Simulation summary

Calculations on a hydroxyl's O at interstitial H (charge +1) in amorphous In-Zn oxide (In:Zn = 2:1) with r2SCAN with a full core hole (remark: such values missed their lab check; a learned potential made the glass; some sites aren't minima in HSE06; some sites include a lasting rearrangement of the glass) yield a shift of the onset of the O K-edge absorption (relative to the same atom without the defect, mean over 32 sites) of 1.84 eV, a shift of the onset of the O K-edge absorption (relative to the same atom without the defect, lowest of 32 sites) of 1.01 eV, a shift of the onset of the O K-edge absorption (relative to the same atom without the defect, highest of 32 sites) of 2.33 eV, a scatter (1σ) of the shift of the onset of the O K-edge absorption (over 32 sites) of 0.32 eV, a shift of the onset of the O K-edge absorption (relative to the same atom without the defect, mean over the 5 sites where it's bonded to 2 In) of 1.69 eV and a shift of the onset of the O K-edge absorption (relative to the same atom without the defect, mean over the 10 sites where it's bonded to 2 In and 1 Zn) of 1.91 eV.

With LAK with a full core hole on r2SCAN geometries, we obtain for an O atom (of a hydroxyl; neighbours In at 2.17 Å (which has 5 O), In at 2.37 Å (6 O), In at 2.55 Å (6 O); H at 0.993 Å; 0.99 Å from the defect) at interstitial H (charge +1; as a hydroxyl; nearest metals In at 2.4 Å, Zn at 2.6 Å, In at 2.6 Å, In at 2.9 Å and Ga at 3.0 Å) in In-Ga-Zn oxide (amorphous, 3:1:1 metal atomic ratio) (remark: such values missed their lab check; a learned potential made the glass) a shift of the onset of the O K-edge absorption (relative to the same atom without the defect) of 2.01 eV and a shift of the centroid of the O K-edge absorption (relative to the same atom without the defect) of 1.31 eV.

Calculations on a hydroxyl's O at interstitial H (charge +1) in indium gallium oxide (amorphous, 3 In per 1 Ga) with r2SCAN with half a core hole (remark: such values missed their lab check; a learned potential made the glass; some sites aren't minima in HSE06; some sites include a lasting rearrangement of the glass) yield a shift of the onset of the O K-edge absorption (relative to the same atom without the defect, mean over the 9 sites where it's bonded to 2 In and 1 Ga) of 2.06 eV, a shift of the onset of the O K-edge absorption (relative to the same atom without the defect, mean over the 17 sites where it's bonded to 3 In) of 2.01 eV, a shift of the onset of the O K-edge absorption (relative to the same atom without the defect, mean over the 3 sites where it's bonded to 1 In and 1 Ga) of 2.07 eV, a shift of the centroid of the O K-edge absorption (relative to the same atom without the defect, mean over 33 sites) of 1.44 eV, a shift of the centroid of the O K-edge absorption (relative to the same atom without the defect, lowest of 33 sites) of 1.02 eV and a shift of the centroid of the O K-edge absorption (relative to the same atom without the defect, highest of 33 sites) of 2.02 eV.

Calculations on an O atom (of a hydroxyl; neighbours Zn at 2.03 Å (which has 5 O), Zn at 2.06 Å (4 O), In at 2.33 Å (6 O); H at 0.997 Å; 1.0 Å from the defect) at interstitial H (charge +1; as a hydroxyl; nearest metals Zn at 2.4 Å, In at 2.5 Å, Zn at 2.5 Å, In at 2.6 Å and Zn at 2.7 Å) in amorphous In-Ga-Zn oxide (In:Ga:Zn = 1:1:4) with LAK with a full core hole on r2SCAN geometries (remark: such values missed their lab check; a learned potential made the glass; includes a lasting rearrangement of the glass) yield a shift of the onset of the O K-edge absorption (relative to the same atom without the defect) of 1.96 eV and a shift of the centroid of the O K-edge absorption (relative to the same atom without the defect) of 0.77 eV.

With r2SCAN with half a core hole, we obtain for an O atom (neighbours Ga at 1.86 Å (which has 4 O), Ga at 2.08 Å (4 O), In at 2.13 Å (5 O), In at 2.47 Å (6 O); 2.46 Å from the defect) at an O vacancy (charge 0; the missing O was bonded to 1 In and 2 Ga; nearest metals In at 1.8 Å, Ga at 1.8 Å, Ga at 2.7 Å, Ga at 3.0 Å and In at 3.6 Å) in indium gallium oxide (amorphous, 2 In per 1 Ga) (remark: such values missed their lab check; a learned potential made the glass; the structure isn't a minimum in HSE06; it may ionize in a larger cell) a shift of the onset of the O K-edge absorption (relative to the same atom without the defect) of -0.24 eV and a shift of the centroid of the O K-edge absorption (relative to the same atom without the defect) of -0.31 eV.

With LAK with a full core hole on r2SCAN geometries, we obtain for the O atom (of those within 4 Å) whose 1s level changes most at an O vacancy (charge +2) in amorphous In-Zn oxide (In:Zn = 1:3) (remark: such values missed their lab check; a learned potential made the glass; some sites include a lasting rearrangement of the glass) a shift of the onset of the O K-edge absorption (relative to the same atom without the defect, mean over the 8 sites where it's bonded to 2 In and 2 Zn) of -0.18 eV, a shift of the onset of the O K-edge absorption (relative to the same atom without the defect, mean over the 14 sites where it's bonded to 1 In and 3 Zn) of 0.03 eV, a shift of the onset of the O K-edge absorption (relative to the same atom without the defect, mean over the 8 sites where it's bonded to 4 Zn) of -0.36 eV, a shift of the centroid of the O K-edge absorption (relative to the same atom without the defect, mean over 34 sites) of -0.07 eV, a shift of the centroid of the O K-edge absorption (relative to the same atom without the defect, lowest of 34 sites) of -1.01 eV and a shift of the centroid of the O K-edge absorption (relative to the same atom without the defect, highest of 34 sites) of 0.56 eV.

With LAK with a full core hole on r2SCAN geometries, we obtain for an O atom (of a hydroxyl; neighbours Ga at 1.85 Å (which has 4 O), In at 2.21 Å (6 O); H at 1.000 Å; 1.0 Å from the defect) at interstitial H (charge +1; as a hydroxyl; nearest metals Ga at 2.4 Å, In at 2.6 Å, In at 2.9 Å, Zn at 3.0 Å and Ga at 3.1 Å) in amorphous In-Ga-Zn oxide (In:Ga:Zn = 2:3:1) (remark: such values missed their lab check; a learned potential made the glass; includes a lasting rearrangement of the glass) a shift of the onset of the O K-edge absorption (relative to the same atom without the defect) of 2.43 eV and a shift of the centroid of the O K-edge absorption (relative to the same atom without the defect) of 1.65 eV.

With r2SCAN with a full core hole, we obtain for an O atom (neighbours Ga at 1.85 Å (which has 4 O), Zn at 2.07 Å (5 O), In at 2.09 Å (5 O); 2.43 Å from the defect) at an O vacancy (charge +2; the missing O was bonded to 1 In and 2 Ga; nearest metals Ga at 2.4 Å, In at 2.5 Å, Ga at 2.5 Å, Zn at 2.9 Å and Zn at 3.3 Å) in In-Ga-Zn oxide (amorphous, 1:3:2 metal atomic ratio) (remark: such values missed their lab check; a learned potential made the glass) a shift of the onset of the O K-edge absorption (relative to the same atom without the defect) of -1.05 eV and a shift of the centroid of the O K-edge absorption (relative to the same atom without the defect) of -0.01 eV.

Calculations on an O atom (of a hydroxyl; neighbours Zn at 2.01 Å (which has 4 O), Ga at 2.15 Å (5 O), In at 2.30 Å (5 O); H at 0.993 Å; 0.99 Å from the defect) at interstitial H (charge +1; as a hydroxyl; nearest metals Zn at 2.5 Å, Ga at 2.6 Å, Zn at 2.6 Å, In at 2.6 Å and In at 2.8 Å) in a-InGaZnO4 at a low density of 4.75 g/cm³ with r2SCAN with a full core hole (remark: such values missed their lab check; a learned potential made the glass) yield a shift of the onset of the O K-edge absorption (relative to the same atom without the defect) of 1.94 eV and a shift of the centroid of the O K-edge absorption (relative to the same atom without the defect) of 0.76 eV.

Calculations on an O atom (neighbours Ga at 1.89 Å (which has 4 O), In at 2.22 Å (6 O), Zn at 2.25 Å (5 O), In at 2.46 Å (6 O), In at 2.54 Å (4 O); 3.01 Å from the defect) at an O vacancy (charge 0; the missing O was bonded to 1 In, 1 Ga and 1 Zn; nearest metals In at 1.8 Å, Ga at 2.5 Å, Zn at 2.6 Å, Zn at 2.7 Å and In at 3.3 Å) in In-Ga-Zn oxide (amorphous, 3:2:1 metal atomic ratio) with r2SCAN with a full core hole (remark: such values missed their lab check; a learned potential made the glass; it may ionize in a larger cell) yield a shift of the onset of the O K-edge absorption (relative to the same atom without the defect) of -0.60 eV and a shift of the centroid of the O K-edge absorption (relative to the same atom without the defect) of -0.05 eV.

Calculations on an O atom (neighbours Zn at 1.97 Å (which has 3 O), Zn at 1.98 Å (4 O), Zn at 1.98 Å (3 O), Zn at 1.98 Å (4 O); 2.65 Å from the defect) at an O vacancy (charge 0; the missing O was bonded to 4 Zn; nearest metals Zn at 1.5 Å, Zn at 1.8 Å, Zn at 1.9 Å, Zn at 2.5 Å and Zn at 3.3 Å) in amorphous Ga-Zn oxide (Ga:Zn = 1:5) with LAK with a full core hole on r2SCAN geometries (remark: such values missed their lab check; a learned potential made the glass) yield a shift of the onset of the O K-edge absorption (relative to the same atom without the defect) of -0.05 eV and a shift of the centroid of the O K-edge absorption (relative to the same atom without the defect) of 0.07 eV.

Calculations on an O atom (of a hydroxyl; neighbours Ga at 1.91 Å (which has 4 O), Ga at 1.93 Å (5 O); H at 0.983 Å; 0.98 Å from the defect) at interstitial H (charge +1; as a hydroxyl; nearest metals Ga at 2.4 Å, Ga at 2.4 Å, Ga at 2.8 Å, Zn at 2.9 Å and Ga at 3.0 Å) in In-Ga-Zn oxide (amorphous, 1:4:1 metal atomic ratio) with r2SCAN with half a core hole (remark: such values missed their lab check; a learned potential made the glass) yield a shift of the onset of the O K-edge absorption (relative to the same atom without the defect) of 1.48 eV and a shift of the centroid of the O K-edge absorption (relative to the same atom without the defect) of 1.08 eV.

With LAK with a full core hole on r2SCAN geometries, we obtain for an O atom (neighbours Zn at 2.05 Å (which has 4 O), In at 2.21 Å (5 O), In at 2.22 Å (5 O), In at 2.27 Å (5 O); 1.64 Å from the defect) at an O vacancy (charge +2; the missing O was bonded to 2 In and 1 Zn; nearest metals Zn at 1.9 Å, In at 2.2 Å, In at 2.3 Å, In at 3.2 Å and In at 3.5 Å) in amorphous In-Ga-Zn oxide (In:Ga:Zn = 10:1:1) (remark: such values missed their lab check; a learned potential made the glass) a shift of the onset of the O K-edge absorption (relative to the same atom without the defect) of 0.01 eV and a shift of the centroid of the O K-edge absorption (relative to the same atom without the defect) of -0.13 eV.

With LAK with a full core hole on r2SCAN geometries, we obtain for an O atom (neighbours Ga at 1.94 Å (which has 5 O), In at 2.20 Å (6 O), In at 2.22 Å (5 O), In at 2.46 Å (5 O); 1.55 Å from the defect) at an O vacancy (charge 0; the missing O was bonded to 2 In and 1 Ga; nearest metals Ga at 1.6 Å, In at 1.7 Å, In at 2.7 Å, In at 2.9 Å and Ga at 3.4 Å) in indium gallium oxide (amorphous, 1 In per 2 Ga) (remark: such values missed their lab check; a learned potential made the glass) a shift of the onset of the O K-edge absorption (relative to the same atom without the defect) of -0.86 eV and a shift of the centroid of the O K-edge absorption (relative to the same atom without the defect) of -0.49 eV.

Calculations on an O atom (neighbours Ga at 1.82 Å (which has 4 O), Zn at 1.92 Å (4 O), Zn at 1.93 Å (4 O); 2.99 Å from the defect) at an O vacancy (charge 0; the missing O was bonded to 4 Zn; nearest metals Zn at 1.5 Å, Zn at 1.5 Å, Zn at 1.8 Å, Ga at 2.9 Å and Zn at 3.0 Å) in gallium zinc oxide (amorphous, 1 Ga per 2 Zn) with LAK with a full core hole on r2SCAN geometries (remark: such values missed their lab check; a learned potential made the glass) yield a shift of the onset of the O K-edge absorption (relative to the same atom without the defect) of -0.45 eV and a shift of the centroid of the O K-edge absorption (relative to the same atom without the defect) of 0.08 eV.

Calculations on an O atom (of a hydroxyl; neighbours Zn at 1.93 Å (which has 4 O), Zn at 1.97 Å (4 O); H at 0.982 Å; 0.98 Å from the defect) at interstitial H (charge +1; as a hydroxyl; nearest metals Zn at 2.4 Å, Zn at 2.6 Å, Zn at 2.6 Å, Zn at 2.8 Å and Zn at 2.9 Å) in indium zinc oxide (amorphous, 1 In per 5 Zn) with r2SCAN with half a core hole (remark: such values missed their lab check; a learned potential made the glass; includes a lasting rearrangement of the glass) yield a shift of the onset of the O K-edge absorption (relative to the same atom without the defect) of 1.53 eV and a shift of the centroid of the O K-edge absorption (relative to the same atom without the defect) of 1.42 eV.

Calculations on an O atom (of a hydroxyl; neighbours Ga at 1.84 Å (which has 4 O), Ga at 1.89 Å (5 O); H at 1.027 Å; 1.03 Å from the defect) at interstitial H (charge +1; as a hydroxyl; nearest metals Ga at 2.3 Å, Ga at 2.5 Å, In at 2.8 Å, Ga at 2.8 Å and In at 3.3 Å) in amorphous In-Ga oxide (In:Ga = 1:5) with r2SCAN with half a core hole (remark: such values missed their lab check; a learned potential made the glass; includes a lasting rearrangement of the glass) yield a shift of the onset of the O K-edge absorption (relative to the same atom without the defect) of 0.85 eV and a shift of the centroid of the O K-edge absorption (relative to the same atom without the defect) of 1.71 eV.